DFT results

Formula & System & Theory & Remark & Result \\
\hline
crystalline AlCr on amorphous ZrO2 with 2 O/nm² between them & - & DFT (r2SCAN) & a learned potential made the glass; this method failed its lab check & Φ$_m$,eff 3.741 eV \\
crystalline TaN on amorphous ZrO2 with 7 O/nm² between them & - & r²SCAN with HSE06 band edges & a learned potential made the glass; doubtful & Schottky barrier to the valence band 2.852 eV \\
yttrium arsenide/aluminum nitride (0001) & - & DFT (r2SCAN) & - & interfacial energy 1.67 J m⁻² \\
P213 PtAl(100) on Cmce Ta3I7(001) & - & r²SCAN+rVV10 & this method failed a lab check: work of separation & interfacial work of separation 0.33 J m⁻² \\
lanthanum oxyorthosilicate (10-1) deposited on calcium chromate (101) & - & r²SCAN+rVV10 & - & interfacial work of separation 1.03 J m⁻²; minimum atom–atom distance between film and substrate 2.22 Å; interfacial dipole energy 1.56 eV \\
amorphous Mg$_{0.6}$Si$_{0.4}$O$_{1.02}$N$_{0.25}$ on top of SiGe & - & DFT (r2SCAN) & a learned potential made the glass; this method failed its lab check & gate insulator density ρ$_{ins}$ 2.769 g/cm^3; ε$_{inf}$ (insulator) 2.806 \\
GeO$_2$/Ge(001) heterojunction with N replacing an interfacial Ge atom & 2D concentration of 1.55×10¹⁴ atoms per cm² & DFT (r2SCAN) & another sort of site lies lower; an idealized interface; this method failed its lab check & interface segregation energy E$_{seg}$ with respect to bulk Ge -0.86 eV; dopant-induced potential step at the GeO$_2$/Ge interface (positive when GeO$_2$ bands rise relative to Ge) -0.02 eV \\
I4/m Zr5Te4(100) on Ia-3 Gd2O3(110) & - & r²SCAN+rVV10 with HSE06 band edges & this method failed a lab check: a barrier's change between two metals on one substrate; 4f levels left out & Schottky barrier to the conduction band 1.22 eV; Schottky barrier to the valence band 4.17 eV \\
magnesium germanium arsenide (001)/copper aluminum ditelluride (001) stack, coincidence cell 2 & - & hybrid DFT (HSE06) & not checked against measurements & valence band offset E$_v$(MgGeAs$_2$) − E$_v$(CuAlTe$_2$) -0.56 eV; conduction band offset E$_c$(MgGeAs$_2$) − E$_c$(CuAlTe$_2$) -1.15 eV \\
GdSi on Si(001), with segregated W & - & r²SCAN with HSE06 band edges & this method failed its lab check; 4f levels left out & Schottky barrier to the conduction band 0.43 eV; Schottky barrier to the valence band 0.69 eV \\
Cu$_2$CdSiTe$_4$(110)/holmium nitride (100) stack & - & r²SCAN+rVV10 with HSE06 band edges & 4f levels left out & valence band offset E$_v$(Cu$_2$CdSiTe$_4$) − E$_v$(HoN) -0.07 eV; conduction band offset E$_c$(Cu$_2$CdSiTe$_4$) − E$_c$(HoN) 0.24 eV \\
Nb3Au on AlP(001) & - & r²SCAN with HSE06 band edges & this method failed its lab check & Schottky barrier to the conduction band 0.55 eV; Schottky barrier to the valence band 1.71 eV \\